A (010)-oriented surface of SrSO3 (space group No. 11) (5.3 Å slab) was studied in HSE06@PBE, where its ionisation energy equals 6.74 eV.

CuZr4As (space group No. 124) was studied in N12, where its N(E) within ~0.4 eV of EF equals 0.947 states/eV per atom.